First-principles data

According to LDA, W<sub>2</sub>MoSe<sub>2</sub>S<sub>2</sub>Te<sub>2</sub> [Cm, #8] (remark: doubtful: it includes the strain energy of another functional's geometry) has a formation enthalpy of -0.60 eV/atom.

At the SevenNet-0 (machine-learned potential) level, SrAgZn<sub>2</sub>In [Imm2, #44] shows a formation enthalpy of -0.26 eV/atom.

According to r2SCAN+rVV10, a sheet of AcPtI has an electron affinity (EA) of 3.94 eV.

According to mBEEF, Sn on the Ga site (site 4 of 4) in Ga<sub>4</sub>Al<sub>2</sub>P<sub>3</sub>Sb<sub>3</sub> [P3m1, #156] (1 of 12 replaced) (remark: doubtful: it includes the strain energy of another functional's geometry) has a ΔE<sub>sub</sub> of 1.03 eV.

According to PBEsol+D3(BJ), B<sub>2</sub>NP(110) surface [Pmc2<sub>1</sub>, #26] (12.5 Å thick layer) has an electron affinity (EA) of 4.22 eV.

At the r2SCAN+D3(BJ) level, Zr substituting for La in MgLa2GeO6 [R-3] (1 in 6) shows a total spin magnetic moment of the cell of 1 Bohr magnetons and a largest local magnetic moment (spin contribution) of 0.469 Bohr magnetons.

At the r2SCAN level, ZnBi<sub>2</sub>F<sub>8</sub>(010) surface [C2/m, #12] (3.7 Å thick layer) shows an ionisation energy of 7.76 eV.

At the PBEsol level, a (010) film of Bi2InSbTe6 (about 10 Å thick (on the ordered crystal's own axes)) shows an E<sub>vac</sub> − E<sub>F</sub> of 4.25 eV.

At the r2SCAN level, V substituting for Mo in a sheet of MgTeMoO6 (1 in 4) shows a total spin magnetic moment of the cell of 1 Bohr magnetons and a largest local magnetic moment (spin contribution) of 0.271 Bohr magnetons.

According to r2SCAN+D3(BJ), an ultrathin sheet of HfPt<sub>2</sub>S<sub>3</sub>Se<sub>3</sub> [Cm, #8] (2 layers thick) has a cleavage energy E<sub>cl</sub> of 0.42 J/m².

According to PBE0-1/3, Ge on the B site in LiBH<sub>4</sub> phase III (1 of 8 replaced) has a calculated maximum gap around the Fermi energy of 3.206 eV, a calculated electronic gap between occupied and empty levels of 2.776 eV, a total spin magnetic moment of the cell of 1 Bohr magnetons and a largest local magnetic moment (spin contribution) of 0.174 Bohr magnetons.

At the optB86b-vdW level, the (100) surface of CoAlGe [P4/nmm] (11.7 Å film) (remark: doubtful: the differences between the cells may be largely numerical noise or rounding) shows an E<sub>vac</sub> − E<sub>F</sub> of 4.86 eV.

According to PBEsol, neutral antisite Mg on the Pt sublattice in Mg<sub>3</sub>Pt<sub>3</sub>Al<sub>2</sub> [P6<sub>3</sub>/mcm, #193] (32-atom cell, chemical potentials of the pure elements) has a formation energy E<sub>f</sub> of 1.82 eV.

According to HSE06, a neutral Hf vacancy (site 2 of 2) in Hf4C2SiGe [P-6m2] (32-atom cell) has an electronic density of states near the Fermi level (within about 0.4 eV) of 0.241 states/eV per atom.

According to HSE06, Ag on the Au site (next to 2 Au, 2 In and 3 Sn) in Au<sub>4</sub>InSn<sub>2</sub> [Pbam, #55] (1 of 16 replaced) (remark: doubtful) has an electronic density of states near the Fermi level (within about 0.4 eV) of 0.273 states/eV per atom.

According to r2SCAN, Ti on the Cr site (site 1 of 2) in Cr<sub>3</sub>Se<sub>4</sub> [P-1, #2] (1 of 12 replaced) has an electronic density of states near the Fermi level (within about 0.4 eV) of 0.359 states/eV per atom, a near-E<sub>F</sub> spin polarization of -10.98 %, a total spin magnetic moment of the cell of 2.187 Bohr magnetons and a largest local magnetic moment (spin contribution) of 3.366 Bohr magnetons.